{"compound": "PrIrSi", "space_group": "P4/nmm", "method": "r2SCAN", "density ρ [g/cm^3]": 9.40}
{"compound": "Pt3Sn5", "space_group": "I4/m", "method": "r2SCAN", "density ρ [g/cm^3]": 11.16, "E_compound − E_competing phases [meV per atom]": 170, "E_coh [eV atom⁻¹]": 4.48, "DOS at the Fermi level [per eV per atom]": 0.45}
{"compound": "3R-CuInO2", "method": "r2SCAN", "density ρ [g/cm^3]": 6.39, "E_compound − E_competing phases [meV per atom]": 21, "E_coh [eV atom⁻¹]": 4.31}
{"compound": "MgRu2Ge2 (magnesium ruthenium germanide)", "space_group": "I4/mmm", "method": "r2SCAN", "density ρ [g/cm^3]": 8.42, "E_coh [eV atom⁻¹]": 4.70, "DOS at the Fermi level [per eV per atom]": 0.069}
{"compound": "CaZr(AsO4)(PO4)", "space_group": "I-4m2", "method": "r2SCAN", "density ρ [g/cm^3]": 4.28, "E_compound − E_competing phases [meV per atom]": 2, "E_coh [eV atom⁻¹]": 5.79}
{"compound": "L10 PdCd", "method": "r2SCAN", "density ρ [g/cm^3]": 10.75, "E_compound − E_competing phases [meV per atom]": -51, "E_coh [eV atom⁻¹]": 3.05, "DOS at the Fermi level [per eV per atom]": 0.23}
{"compound": "Zn24Se6S17", "space_group": "Pm", "method": "r2SCAN", "density ρ [g/cm^3]": 4.50, "E_compound − E_competing phases [meV per atom]": 40, "E_coh [eV atom⁻¹]": 3.03}
{"compound": "K2AlBrCl4", "space_group": "Pbcm", "method": "r2SCAN+rVV10", "density ρ [g/cm^3]": 2.16, "E_compound − E_competing phases [meV per atom]": 51, "E_coh [eV atom⁻¹]": 3.55}
{"compound": "Ni11Ge3S2", "space_group": "I4/mmm", "method": "r2SCAN+rVV10", "density ρ [g/cm^3]": 7.93, "E_coh [eV atom⁻¹]": 4.85, "DOS at the Fermi level [per eV per atom]": 0.318}
{"compound": "Li2RuAl intermetallic", "space_group": "F-43m", "method": "r2SCAN", "density ρ [g/cm^3]": 4.46, "E_compound − E_competing phases [meV per atom]": 202, "E_coh [eV atom⁻¹]": 3.42, "DOS at the Fermi level [per eV per atom]": 0.35}
{"compound": "Mg4NiRh6As6 (magnesium nickel rhodium arsenide)", "space_group": "Im-3m", "method": "r2SCAN", "density ρ [g/cm^3]": 7.74, "E_compound − E_competing phases [meV per atom]": 25, "E_coh [eV atom⁻¹]": 4.25, "DOS at the Fermi level [per eV per atom]": 0.29}
{"compound": "La2Ni2Zn intermetallic", "space_group": "Immm", "method": "r2SCAN", "density ρ [g/cm^3]": 7.52, "E_compound − E_competing phases [meV per atom]": 3, "E_coh [eV atom⁻¹]": 4.05, "DOS at the Fermi level [per eV per atom]": 0.77}
{"compound": "Hf5Si3", "space_group": "Pnma", "method": "r2SCAN", "density ρ [g/cm^3]": 10.86, "E_compound − E_competing phases [meV per atom]": 87, "E_coh [eV atom⁻¹]": 6.46, "DOS at the Fermi level [per eV per atom]": 0.40, "experimental value": "Hf5Si3 (D8_8 hexagonal, P63/mcm): density 10.8 g/cm³ (calculated from lattice constants)"}
{"compound": "Na2LiAlH6 (sodium lithium aluminum hydride)", "space_group": "P21/c", "method": "r2SCAN", "density ρ [g/cm^3]": 1.47, "E_compound − E_competing phases [meV per atom]": -14, "E_coh [eV atom⁻¹]": 2.44, "experimental value": "Na2LiAlH6 (Fm-3m): density 1.405 g/cm³"}
{"compound": "Ce3N4 (cerium nitride)", "space_group": "I-43d", "method": "r2SCAN", "density ρ [g/cm^3]": 7.77, "E_compound − E_competing phases [meV per atom]": 85, "E_coh [eV atom⁻¹]": 5.94}
{"compound": "Cs2LuYSi2S8", "space_group": "P21", "method": "r2SCAN", "density ρ [g/cm^3]": 3.71, "E_compound − E_competing phases [meV per atom]": 1, "E_coh [eV atom⁻¹]": 4.70}
{"compound": "pyrite-type MgO2", "method": "r2SCAN+rVV10", "density ρ [g/cm^3]": 3.34, "E_compound − E_competing phases [meV per atom]": 109, "E_coh [eV atom⁻¹]": 4.44, "experimental value": "density 3.3 g/cm³, cohesive energy 303.6 kcal/mol (single crystal, atomization enthalpy at 298.15 K)"}
{"compound": "CaZrP2", "space_group": "I41/amd", "method": "r2SCAN", "density ρ [g/cm^3]": 3.82, "E_compound − E_competing phases [meV per atom]": 75, "E_coh [eV atom⁻¹]": 5.05, "DOS at the Fermi level [per eV per atom]": 0.09}
{"compound": "SrCu4As2 (strontium copper arsenide)", "space_group": "R-3m", "method": "r2SCAN", "density ρ [g/cm^3]": 6.93, "E_compound − E_competing phases [meV per atom]": 28, "E_coh [eV atom⁻¹]": 3.71, "DOS at the Fermi level [per eV per atom]": 0.21}
{"compound": "B5Se2S3", "space_group": "R-3m", "method": "r2SCAN+rVV10", "density ρ [g/cm^3]": 3.47, "E_compound − E_competing phases [meV per atom]": 37, "E_coh [eV atom⁻¹]": 4.97}
{"compound": "CsFeGe2O6", "space_group": "I41/a", "method": "r2SCAN+U", "density ρ [g/cm^3]": 3.99, "E_compound − E_competing phases [meV per atom]": -2}
{"compound": "Hf2Sn", "space_group": "Pnma", "method": "r2SCAN", "density ρ [g/cm^3]": 12.25, "E_compound − E_competing phases [meV per atom]": 28, "E_coh [eV atom⁻¹]": 5.69, "DOS at the Fermi level [per eV per atom]": 0.65}
{"compound": "Li2GdSiN3", "space_group": "C2/m", "method": "r2SCAN", "density ρ [g/cm^3]": 4.97, "E_compound − E_competing phases [meV per atom]": 81, "E_coh [eV atom⁻¹]": 4.97}
{"compound": "Mo3MnSi8 (molybdenum manganese silicide)", "space_group": "C2/m", "method": "r2SCAN", "density ρ [g/cm^3]": 6.05, "E_compound − E_competing phases [meV per atom]": 51, "E_coh [eV atom⁻¹]": 5.15, "DOS at the Fermi level [per eV per atom]": 0.07}